| Compound | Symmetry | Case | Functional | Remark | Result |
|---|---|---|---|---|---|
| tetragonal MgZr2Cu2 | P4/mbm | - | GGA-PBEsol | - | net moment 0.00 μB per atom |
| tetragonal Na2LiCN2 | P4/nmm | - | r2SCAN+rVV10, harmonic | - | lowest optical phonon at Γ (negative if imaginary) by r2SCAN -32 cm⁻¹; highest phonon at Γ without the LO shift by r2SCAN 2151 cm⁻¹; lowest phonon among the waves that double the cell (negative if imaginary) by r2SCAN -29 cm⁻¹; most imaginary phonon (negative, or 0 if there is none) by r2SCAN -32 cm⁻¹; top of the phonon spectrum by r2SCAN 2151 cm⁻¹ |
| NASICON-type SrTi4(PO4)6 | - | - | r2SCAN+U | - | density 3.11 g/cm³; energy above competing phases -17 meV/atom |
| orthorhombic Lu3RhS6 | Fdd2 | - | r2SCAN+rVV10 | - | shear modulus 34 GPa; Young's modulus 86 GPa |
| CrNb2O3 | P4/mmm | - | r²SCAN | - | volume 11.7 Å³ per atom |
| trigonal Li6Ir7Te14 | P-3m1 | - | r2SCAN+D4 | - | bulk modulus 60 GPa |
| orthorhombic GaAl2P3 (110) | Cmc2_1 | - | r²SCAN | - | surface energy 0.87 J/m² |
| Y7MoSi8O28 | P1 | - | HSE06 | - | calculated band gap 4.20 eV |
| triclinic Mn11NiP23N | P1 | - | r²SCAN | - | volume 13.5 Å³ per atom |
| orthorhombic Ni3Pd13 | Amm2 | - | r²SCAN | - | volume 14.3 Å³ per atom |
| brannerite-type thorium titanate | - | missing O atom | r2SCAN, against HSE06's band edges | - | O vacancy's donor level below the conduction-band bottom 0.94 eV; defect's deepest level, from the nearer band edge 1.05 eV |
| trigonal CaMgAsI | P3m1 | - | HSE06 | - | calculated least direct gap 2.83 eV |
| trigonal SrLu2Ga2OS6 | P312 | - | r2SCAN+U ΔSCF, scaled to measurement | in a strongly distorted host | estimated energy of Ce³⁺'s lowest 4f-5d absorption 2.37 eV |
| rhombohedral NiGaSi (0001) | R-3m | - | RPBE | - | adsorption energy of H by RPBE 0.07 eV |
| tetragonal Bi2NiO4 | P4_2/mbc | - | r²SCAN | - | volume 15.7 Å³ per atom |
| trigonal Ti3Tl2B4 (0001) | P-3m1 | - | r²SCAN | - | work function 4.17 eV |
| orthorhombic ZnGaSnAs3 | Imm2 | Ge incorporated on the Ga sublattice | the study of a defect (r2SCAN+rVV10, against HSE06's band edges) | - | defect's formation energy in mid-gap, under the growth that favours it 0.17 eV |
| orthorhombic ZnAlSbTe (010) | Pmn2_1 | - | r2SCAN+rVV10 | - | ionization potential 4.96 eV |
| monoclinic NaSr2GdSn12O16 | Pm | - | r²SCAN | - | density 5.70 g/cm³; cohesive energy 4.69 eV/atom |
| monoclinic TiSi5N8 | Pm | - | HSE06 | - | calculated least direct gap 3.67 eV; density 3.27 g/cm³; energy above competing phases 81 meV/atom |
| monoclinic BeZrI6 (010) | Cm | - | r²SCAN | - | ionization potential 6.52 eV |
| hexagonal RaGe4O9 | P-6c2 | - | r²SCAN | - | net moment 0.00 μB per atom |
| monoclinic ordered AlAs0.25P0.75 | P2/m | - | r²SCAN | - | density 2.70 g/cm³; cohesive energy 4.10 eV/atom |
| tetragonal La3Ta2N6 | I4/mmm | - | r²SCAN | - | net moment 0.00 μB per atom |
| triclinic Ba9Nb7F53 | P1 | - | r²SCAN | - | density 4.88 g/cm³; energy above competing phases 24 meV/atom; cohesive energy 5.36 eV/atom |
| tetragonal Pb2MnO4 | P4_2/mbc | - | HSE06 | - | calculated band gap 1.57 eV |
| orthorhombic BaNiO2 | Cmcm | - | r2SCAN+rVV10 | - | bulk modulus 103 GPa |
| half-Heusler MgCuBi | F-43m | (110) surface | the study of adsorption in HSE06+D4 (starting from r2SCAN's structures) | - | adsorption energy of H by HSE06+D4 -0.17 eV; adsorption energy of CO by HSE06+D4 -0.81 eV; adsorption energy of H less that of CO by HSE06+D4 0.64 eV |
| tetragonal Sr4ThCO4 | I4/mmm | - | r2SCAN+rVV10 | - | volume 17.5 Å³ per atom |
| cubic MgTaIrZn (331) | F-43m | - | r²SCAN | may be polar | surface energy 2.07 J/m² |
| rhombohedral Cu3TiNb3O11 | R-3c | - | r2SCAN+U | - | net moment 0.00 μB per atom |
| cubic ordered Sc0.75In0.25N | Pm-3m | - | r²SCAN | - | shear modulus 144 GPa; Young's modulus 351 GPa |